Calculated properties

underdense amorphous InGaZnO<sub>4</sub> of density 4.75 g/cm³, O atom (bonded to 1 Ga and 2 Zn; 3.83 Å from the defect) at interstitial H (charge -1; as H on metal; nearest metals Ga at 1.6 Å, Ga at 3.3 Å, Zn at 3.5 Å, Zn at 3.5 Å and Ga at 3.6 Å) by r2SCAN (remark: such values missed their lab check; a learned potential made the glass; usually not the lowest form at this charge; includes a lasting rearrangement of the glass) → quadrupole coupling C_Q of ¹⁷O 4.63 MHz, field-gradient asymmetry η 0.52